First-principles data

With MACE-MPA-0 (machine-learned potential), we obtain for CoPt$_3$Ge$_2$Si$_2$ (Pm) a softest optical mode frequency at q = 0 (negative if unstable) of 53.79 1/cm. With Stillinger-Weber (force field), we obtain for HgCd$_2$S$_3$ (P3m1) (under biaxial strain of +1% in the (0001) plane) a softest optical mode frequency at q = 0 (negative if unstable) of 60.31 1/cm. Calculations on Ti$_2$AlCuO$_6$ (R3) with PBEsol yield a softest optical mode frequency at q = 0 (negative if unstable) of 85.67 1/cm. With PET-OMat-S (machine-learned potential), we obtain for NaCl-type indium(II) telluride (uniaxial strain ∥ [001]: -3%) a softest optical mode frequency at q = 0 (negative if unstable) of 49.46 1/cm.